Simulation summary

ωB97X-D3(BJ) run on gaseous BMe2(AsH3)⁺, singlet, cation of: (arsine)dimethylboron finished: B–C distance (center to ligand) = 1.539 Å, B–As interatomic distance = 2.109 Å, As-B-C bond angle (min.) = 113 degrees, largest As–B–C bond angle = 115 degrees, C–B–C valence angle = 132 degrees
ωB97X-D3(BJ) run on gaseous B(CH2SiMe3)Cl2, name: dichloro(trimethylsilylmethyl)borane finished: B–C distance (center to ligand) = 1.534 Å, B–Cl distance (center to ligand) = 1.760 Å, angle C-B-Cl = 122 degrees, Cl–B–Cl valence angle = 117 degrees
ωB97X-D3(BJ) run on transition structure for formation of RhH(CO)₂ and BH₂CH₂CHCH₂ via gas-phase ligand exchange of Rh(CH₂CHCH₂)(CO)₂ with BH₃, singlet path, step 2 of 2 finished: r(B–C) for the bond made in the reaction = 1.60 Å, Mayer bond order of the B–C bond formed in the reaction = 1.01
ωB97X-D3(BJ) run on gas-phase Al(CH₃)₂Cl + BH₃ ligand-exchange product complex before dissociation into AlH(CH₃)Cl and BH₂CH₃, singlet finished: r(B–C) for the bond made in the reaction = 1.59 Å, Mayer bond order of the B–C bond formed in the reaction = 1.20
ωB97X-D3(BJ) run on gaseous BMe2Cl⁻, doublet, anion of: chlorodimethylborane (remark: the ion is at best metastable) finished: B–C distance (center to ligand) = 1.601 Å, B–Cl interatomic distance = 1.907 Å, C–B–C valence angle = 118 degrees, angle C-B-Cl = 111 degrees
ωB97X-D3(BJ) run on gaseous BMeI, name: iodo(methyl)boron finished: B–C interatomic distance = 1.549 Å, B–I interatomic distance = 2.099 Å, angle C-B-I = 126 degrees
ωB97X-D3(BJ) run on reactant complex of the gas-phase ligand exchange Si(CH3)3(N(CH3)2) + BH3 → SiH(CH3)2(N(CH3)2) + BH2CH3, singlet finished: r(B–C) for the bond made in the reaction = 3.25 Å, Mayer bond order of the B–C bond formed in the reaction = 0.00
ωB97X-D3(BJ) run on gaseous BMe2(StBu)⁻, doublet, anion of: (tert-butanethiolato)dimethylborane (remark: the ion is at best metastable) finished: B–C distance (center to ligand) = 1.613 Å, B–S interatomic distance = 1.861 Å, C–B–C valence angle = 117 degrees, C-B-S bond angle (min.) = 119 degrees, largest C–B–S bond angle = 120 degrees
ωB97X-D3(BJ) run on gas-phase Ga(CH₃)₃ + BCl₃ ligand-exchange product complex before dissociation into Ga(CH₃)₂Cl and BCl₂CH₃, singlet finished: r(B–C) for the bond made in the reaction = 1.57 Å, Mayer bond order of the B–C bond formed in the reaction = 1.24
PBE0-D3(BJ) run on gaseous BMe2(SiH3) finished: R(B-C), central atom-ligand = 1.560 Å, R(B-Si), central atom-ligand = 2.031 Å, IAO net atomic charge on the central boron atom = 0.15 e, Bader charge of the central B atom = 0.83 e
ωB97X-D3(BJ) run on gas-phase B(CH₃)₃ + BH₃ ligand-exchange product complex before dissociation into BH(CH₃)₂ and BH₂CH₃, singlet finished: r(B–C) for the bond made in the reaction = 1.58 Å, Mayer bond order of the B–C bond formed in the reaction = 1.20
ωB97X-D3(BJ) run on gaseous BMe3, name: trimethylborane finished: B–C distance (center to ligand) = 1.577 Å, C–B–C valence angle = 120 degrees
ωB97X-D3(BJ) run on gas-phase Co(CH₂CHCH₂)(CO)₃ + BH₃ ligand-exchange product complex before dissociation into CoH(CO)₃ and BH₂CH₂CHCH₂, singlet finished: r(B–C) for the bond made in the reaction = 1.61 Å, Mayer bond order of the B–C bond formed in the reaction = 1.01
ωB97X-D3(BJ) run on gaseous BMeCl⁺, singlet, cation of: chloro(methyl)boron finished: B–C interatomic distance = 1.486 Å, B–Cl interatomic distance = 1.610 Å, angle C-B-Cl = 180 degrees
ωB97X-D3(BJ) run on gas-phase Ga(C₂H₅)₃ + BH₃ ligand-exchange product complex before dissociation into GaH(C₂H₅)₂ and BH₂CH₂CH₃, singlet finished: r(B–C) for the bond made in the reaction = 1.60 Å, Mayer bond order of the B–C bond formed in the reaction = 1.11
ωB97X-D3(BJ) run on gaseous BMe(NEt2), name: (diethylamido)(methyl)boron finished: B–C distance (center to ligand) = 1.571 Å, B–N interatomic distance = 1.384 Å, angle C-B-N = 130 degrees
ωB97X-D3(BJ) run on gas-phase formation of BH(CH₃)₂ and AlH₂(CH₃) from B(CH₃)₃ and AlH₃ via ligand exchange finished: length of the reacting B–C bond in the first reactant = 1.58 Å, MBO(B–C) for the reacting bond in the first reactant = 1.19, Hirshfeld partial charge on the B atom of the first reactant = 0.20 e, length of the reacting Al–H bond in the second reactant = 1.59 Å, Mayer bond order in reactant 2 of the Al–H bond involved in the reaction = 0.95, Hirshfeld charge at the Al center of the second reactant = 0.49 e
ωB97X-D3(BJ) run on gaseous BMeEt, name: ethyl(methyl)boron finished: B–C distance (center to ligand) = 1.556 Å, C–B–C valence angle = 128 degrees
ωB97X-D3(BJ) run on gaseous BMe2(NMe2), name: (dimethylamino)dimethylborane finished: B–C distance (center to ligand) = 1.587 Å, B–N interatomic distance = 1.409 Å, C–B–C valence angle = 117 degrees, C-B-N bond angle (min.) = 120 degrees, largest C–B–N bond angle = 123 degrees
ωB97X-D3(BJ) run on pre-reaction complex of the gas-phase ligand exchange Ir(CH₂CHCH₂)(CO)₃ + BH₃ → IrH(CO)₃ + BH₂CH₂CHCH₂, singlet finished: r(B–C) for the bond made in the reaction = 3.45 Å, Mayer bond order of the B–C bond formed in the reaction = 0.00
ωB97X-D3(BJ) run on gaseous B(CH2tBu)Cl2, name: dichloro(neopentyl)borane finished: B–C distance (center to ligand) = 1.565 Å, B–Cl distance (center to ligand) = 1.755 Å, angle C-B-Cl = 122 degrees, Cl–B–Cl valence angle = 117 degrees
ωB97X-D3(BJ) run on transition structure for formation of CoH(CO)₃ and BH₂CH₂CHCH₂ via gas-phase ligand exchange of Co(CH₂CHCH₂)(CO)₃ with BH₃, singlet path, step 1 of 2 finished: r(B–C) for the bond made in the reaction = 1.86 Å, Mayer bond order of the B–C bond formed in the reaction = 0.64
ωB97X-D3(BJ) run on gaseous B(CH2Ph)Cl2⁺, doublet, cation of: (benzyl)dichloroborane finished: B–C distance (center to ligand) = 1.613 Å, shortest distance from the central boron atom to a ligand chlorine atom = 1.720 Å, largest B–Cl separation between centre and ligand = 1.737 Å, C-B-Cl bond angle (min.) = 118 degrees, largest C–B–Cl bond angle = 121 degrees, Cl–B–Cl valence angle = 121 degrees
ωB97X-D3(BJ) run on gaseous BMe2Et, name: ethyldimethylborane finished: B–C distance (center to ligand) = 1.579 Å, smallest ∠(C–B–C) = 119 degrees, ∠(C–B–C)_max = 121 degrees
PBE0-D3(BJ) run on gaseous [BMe2(OiPr)]2 finished: R(B-C), central atom-ligand = 1.572 Å, R(B-O), central atom-ligand = 1.357 Å, IAO net atomic charge on the central boron atom = 0.46 e, Bader charge of the central B atom = 2.12 e, M···M distance (M = central atom) = 3.813 Å
ωB97X-D3(BJ) run on intermediate in the gas-phase exchange of ligands between Ni(CH₂CHCH₂)₂ and BH₃ to give NiH(CH₂CHCH₂) and BH₂CH₂CHCH₂, singlet, with both the old and the new bonds finished: r(B–C) for the bond made in the reaction = 1.63 Å, Mayer bond order of the B–C bond formed in the reaction = 1.00
ωB97X-D3(BJ) run on the transition state of the gas-phase ligand exchange Pt(CH3)2(cod) + BH3 → PtH(CH3)(cod) + BH2CH3, singlet path; cod: 1,5-cyclooctadiene finished: B-C distance (forming bond) = 2.21 Å, B–C Mayer bond order (forming bond) = 0.34
ωB97X-D3(BJ) run on gaseous BMe2(OMe), name: methoxydimethylborane finished: B–C distance (center to ligand) = 1.576 Å, B–O interatomic distance = 1.367 Å, C–B–C valence angle = 122 degrees, C-B-O bond angle (min.) = 117 degrees, largest C–B–O bond angle = 121 degrees
ωB97X-D3(BJ) run on gaseous BMe2(OAc), name: (acetato)dimethylborane finished: B–C distance (center to ligand) = 1.581 Å, B–O distance (center to ligand) = 1.628 Å, C–B–C valence angle = 122 degrees, angle C-B-O = 112 degrees, O–B–O valence angle = 80 degrees
ωB97X-D3(BJ) run on intermediate in the gas-phase exchange of ligands between AlH(CH₃)₂ and BH₃ to give AlH₂(CH₃) and BH₂CH₃, singlet, with both the old and the new bonds finished: r(B–C) for the bond made in the reaction = 1.70 Å, Mayer bond order of the B–C bond formed in the reaction = 0.82
PBE0-D3(BJ) run on gaseous BEt2 finished: R(B-C), central atom-ligand = 1.545 Å, IAO net atomic charge on the central boron atom = 0.23 e, Bader charge of the central B atom = 1.37 e
ωB97X-D3(BJ) run on gaseous B(vinyl)2⁺, singlet, cation of: divinylboron finished: B–C distance (center to ligand) = 1.467 Å, C–B–C valence angle = 177 degrees